Calculated properties

[r²SCAN] low-density a-InGaZnO₄ (ρ = 5.24 g/cm³), Zn atom (bonded to 4 O; 3.28 Å from the defect) at interstitial H (charge -1; as a hydroxyl; nearest metals Zn at 2.7 Å, In at 2.7 Å, Ga at 3.0 Å, Ga at 3.1 Å and In at 3.2 Å) (remark: such values missed their lab check; a learned potential made the glass; metals trap two of the electrons, and in HSE06 such forms are almost never as stable as charge +1; includes a lasting rearrangement of the glass): C_Q (e²qQ/h) of ⁶⁷Zn = 34.8 MHz, η (EFG) = 0.32
[HSE06 on r²SCAN geometries] amorphous phase of In-Ga-Zn-O with 2:1:1 cation stoichiometry, Ga atom (bonded to 4 O; 3.71 Å from the defect) at an O vacancy (charge 0; the missing O was bonded to 2 In and 1 Ga; nearest metals Ga at 1.6 Å, In at 1.9 Å, In at 2.6 Å, Zn at 2.7 Å and Zn at 2.9 Å) (remark: such values missed their lab check; a learned potential made the glass): ⁷¹Ga quadrupolar coupling constant C_Q = -20.4 MHz